Calculated properties

Crystal & Symmetry & Case & Method & Remark & Result \\
\hline
β-W(100)/Ag2BaGeS4(001) interface & - & - & r2SCAN+rVV10 & this method failed a lab check: work of separation & W_sep 2.53 J/m^2 \\
YAl2Si2 & P-3m1 & (10-12) surface & r2SCAN & - & surface formation energy 0.88 J/m^2 \\
Ta(110) deposited on BaTe3(100) & - & - & r2SCAN+rVV10 with HSE06 band edges & this method failed a lab check: a barrier's change between two metals on one substrate & Φ_Bn 1.07 eV; Φ_Bp 0.310 eV \\
Nb3S4(10-10)/bcc W(100) interface & - & - & r2SCAN+rVV10 & - & W_sep 2.79 J/m^2; closest atomic contact across the interface 2.36 Å; contact potential -0.801 eV \\
Ta2C(0001)/LaNi2(111) interface & - & - & r2SCAN+rVV10 & - & closest atomic contact across the interface 2.70 Å; contact potential 1.71 eV \\
PdSe2(001)/PbS(100) interface & - & - & r2SCAN+rVV10 & - & W_sep 0.410 J/m^2; closest atomic contact across the interface 3.23 Å; interface dipole potential step ΔV 0.211 eV \\
Nb5Te4(110)/GdGaO3(001) interface & - & - & r2SCAN+rVV10 & this method failed a lab check: work of separation & W_sep 0.859 J/m^2 \\
single-layer SnSe2 on a NiAl(110) electrode & - & - & r2SCAN+rVV10 with HSE06 band edges & the sheet didn't stay whole; this method failed a lab check: a barrier's change between two contacts, against spectra & Φ_Bn 0.382 eV; Φ_Bp 1.05 eV \\
Ga0.6875In0.3125As/In0.125Ga0.875As0.75P0.25 interface (substrate: In0.125Al0.875As(001)) & - & - & HSE06 with spin–orbit coupling & - & E_c(In0.125Ga0.875As0.75P0.25) - E_c(Ga0.6875In0.3125As) 0.265 eV; E_v(Ga0.6875In0.3125As) - E_v(In0.125Ga0.875As0.75P0.25) 0.119 eV; calculated E_g(Ga0.6875In0.3125As) 0.839 eV; calculated E_g(In0.125Ga0.875As0.75P0.25) 1.22 eV \\
Pm-3m MgAu(110) on Fd-3m Ge(110) & - & - & r2SCAN+rVV10 with HSE06 band edges & this method failed a lab check: a barrier's change between two metals on one substrate & Φ_Bn 0.636 eV; Φ_Bp 0.0348 eV \\
Y5Ge3(10-10)/Cu(111) interface, fit 3 & - & - & r2SCAN+rVV10 & - & W_sep 2.73 J/m^2; closest atomic contact across the interface 2.35 Å; contact potential -0.649 eV \\
Nb2AlC(10-10)/CaCrO4(100) interface & - & - & r2SCAN+rVV10 & - & closest atomic contact across the interface 1.78 Å; interface dipole potential step ΔV -1.11 eV \\
GaGeO3 & P21/c & - & r2SCAN & - & magnetic moment 0.00 μB/atom \\
CdBr2/CdI2 heterobilayer & - & - & r2SCAN+rVV10 & - & binding energy E_b 9.13 meV/Å²; vertical distance between the layers 3.67 Å; potential step due to the interface dipole -0.0410 eV \\
KAuO2(010)/tetragonal BaTiO3(110) heterostructure & - & - & r2SCAN+rVV10 with HSE06 band edges & - & E_v(KAuO2) - E_v(BaTiO3) 1.43 eV; E_c(KAuO2) - E_c(BaTiO3) 1.04 eV \\
V8N(100)/MgH2(100) interface & - & - & r2SCAN+rVV10 & this method failed a lab check: work of separation & W_sep 2.83 J/m^2 \\
R-3m Ba3Nb2O8(01-12) on P-3m1 La2O2Se(01-11) & - & - & r2SCAN+rVV10 with HSE06 band edges & - & E_v(Ba3Nb2O8) - E_v(La2O2Se) -2.72 eV; E_c(Ba3Nb2O8) - E_c(La2O2Se) 0.213 eV \\
Ag(111) on top of BaO-terminated cubic perovskite-type BaTiO3(001) & - & - & r2SCAN+rVV10 & this method failed a lab check: a work of adhesion's change between two substrates & W_sep 0.600 J/m^2; work of adhesion (capped at twice the metal surface energy) 0.600 J/m^2; Young contact angle θ_Y 121 deg \\
In0.25Al0.125Ga0.625As/Al0.4375Ga0.5625As0.75Sb0.25 interface (substrate: GaAs(001)) & - & - & HSE06 with spin–orbit coupling & - & E_c(Al0.4375Ga0.5625As0.75Sb0.25) - E_c(In0.25Al0.125Ga0.625As) 0.449 eV; E_v(In0.25Al0.125Ga0.625As) - E_v(Al0.4375Ga0.5625As0.75Sb0.25) -0.152 eV; calculated E_g(In0.25Al0.125Ga0.625As) 1.16 eV; calculated E_g(Al0.4375Ga0.5625As0.75Sb0.25) 1.45 eV \\
Fm-3m Ar(100) on Pnma BaSi2O5(100) & - & - & r2SCAN+rVV10 & - & W_sep 0.107 J/m^2; closest atomic contact across the interface 3.53 Å; interface dipole potential step ΔV 0.0305 eV \\
SrTl(110)/SrNb2O6(010) interface & - & - & r2SCAN+rVV10 & - & closest atomic contact across the interface 2.47 Å; interface dipole potential step ΔV -0.381 eV \\
Rb2PtS2(001)/Ar(100) heterostructure & - & - & r2SCAN+rVV10 with HSE06 band edges & - & E_v(Rb2PtS2) - E_v(Ar) 8.47 eV; E_c(Rb2PtS2) - E_c(Ar) 0.469 eV \\
PtGe(101) deposited on CuCl(110) & - & - & r2SCAN+rVV10 with HSE06 band edges & this method failed a lab check: a barrier's change between two metals on one substrate & Φ_Bn 1.36 eV; Φ_Bp 1.00 eV \\
I41/amd Sn(100) on P21/m HfSe3(101), fit 3 & - & - & r2SCAN+rVV10 & this method failed a lab check: work of separation & W_sep 0.570 J/m^2 \\